With r2SCAN + T-matrix and Boltzmann transport, we obtain for a Ru_C center in 4H-SiC (4H phase, neutral defect at the cubic (k) C site, averaged over crystal directions) (remark: this method missed its lab check) a defect density threshold for 10% suppression of κ_ph at room temperature of 2.4e+18 per cm³ and a defect density threshold for 50% suppression of κ_ph at room temperature of 4.7e+19 per cm³.